Relaxed structures from a DFT study of HNMe2 adsorbed on bare zinc-blende ZnS(110)

They can include metastable forms and reference structures, such as a clean host or a free molecule. Learned potentials proposed many of the starting structures, and made any amorphous part.

A slab (C2H7NS30Zn30), relaxed in r2SCAN+rVV10 with the first 24 atoms held:
70
Lattice="11.3905 0 0 0 10.7391 0 0 0 29" pbc="T T F"
S 1.899 3.935 5
S 5.695 3.935 5.001
S 9.492 3.935 5
S 1.899 9.304 5
S 5.695 9.304 5.001
S 9.492 9.304 5
Zn 0 5.002 5.55
Zn 3.797 5.002 5.551
Zn 7.594 5.002 5.551
Zn 0 10.371 5.551
Zn 3.797 10.371 5.551
Zn 7.594 10.371 5.551
S 0 1.351 7.039
S 3.797 1.351 7.039
S 7.594 1.351 7.039
Zn 1.899 2.704 6.959
Zn 5.695 2.704 6.959
Zn 9.492 2.704 6.959
S 0 6.721 7.039
S 3.797 6.72 7.039
S 7.594 6.72 7.039
Zn 1.899 8.074 6.959
Zn 5.695 8.073 6.959
Zn 9.492 8.074 6.959
Zn -0.001 0.001 8.935
Zn 7.593 0.001 8.935
S 1.895 4.005 8.929
S 5.697 4.004 8.93
S 9.491 4.002 8.938
Zn 3.797 5.363 8.921
Zn 7.594 5.371 8.933
Zn 11.388 5.371 8.931
S 1.895 9.378 8.924
S 5.697 9.378 8.924
S 9.491 9.374 8.935
Zn 3.796 10.735 8.949
S 0.003 1.346 10.84
S 3.794 1.322 10.838
S 7.587 1.347 10.839
S 0.01 6.73 10.819
S 3.797 6.737 10.796
S 7.577 6.728 10.823
Zn 1.922 2.683 10.877
Zn 5.668 2.681 10.878
Zn 9.491 2.69 10.902
Zn 1.918 8.11 10.906
Zn 5.673 8.114 10.91
Zn 9.489 8.063 10.901
Zn 3.797 5.035 12.269
Zn 7.599 5.007 12.294
Zn 11.379 5.011 12.291
Zn 0.009 10.338 12.307
Zn 7.58 10.342 12.309
Zn 3.791 10.617 12.689
S 5.682 3.947 12.843
S 1.906 3.954 12.837
S 9.491 3.934 12.865
S 1.907 9.296 12.86
S 5.68 9.304 12.863
S 9.489 9.295 12.862
H 3.8 2.144 13.86
N 3.776 1.222 14.296
H 1.683 1.34 14.454
H 5.862 1.281 14.551
C 2.54 1.142 15.095
C 4.97 1.106 15.151
H 2.448 0.141 15.512
H 5.016 0.1 15.567
H 2.551 1.878 15.904
H 4.94 1.837 15.963
